DFT results

Compound, Case, Theory, Remark, Energy of mixing from InSiTe3 and InSiS3 as such sheets [meV/atom]
In2Si2Te5S, sheet, PET-OMAD-S (machine-learned potential), doubtful: the cell and its end members may not have kept one structure, 9.389